Computed values

CAM-B3LYP gives Cl6Li2Ti in P-31m, trigonal (lattice fixed to that of Li2TiBr6) a calculated band gap E_g of 6.68 eV. rev-vdW-DF2 predicts that GeBi2Sb2Se7 in P3m1 has an enthalpy of formation of -0.32 eV/atom. r2SCAN+rVV10 gives Ba2I6Sn in R-3m, rhombohedral (remark: doubtful) a hole eff. mass (directional harmonic avg.) of 1.337 m0. HSE06 predicts that TaW5Ti in Fmm2 has an enthalpy of formation of -0.02 eV/atom. MACE-MPA-0 (machine-learned potential) predicts that CoFe5Rh2 in P4/mmm, tetragonal has a volume per atom of 12.8 A^3/atom. SG4 gives ordered YLiSe0.75S0.25Te in Pm, monoclinic a calculated band gap E_g of 1.71 eV. rev-vdW-DF2 predicts that ordered Hf0.5Zr0.5SSe in P2/m, monoclinic has an isotropic shear modulus μ (Hill approximation) of 25.26 GPa, a VRH Young's modulus of 61.33 GPa and a polycrystalline Poisson's ratio ν (Hill average) of 0.214. r2SCAN gives AgAl3Ba2Cd4 in P-4m2, tetragonal (lattice fixed to that of Ba2AgIn4Al3) (remark: doubtful) a density of electronic states g(E) within roughly 0.2 eV on either side of the Fermi level of 0.565 states/eV per atom.